Pt2PdNi6 [#136] by PET-OMat-S (machine-learned potential) => average volume per atom 12 Å³/atom